First-principles data

In3Al2NAs4 [Imm2] / DFT (r2SCAN) / formation enthalpy -0.46 eV/atom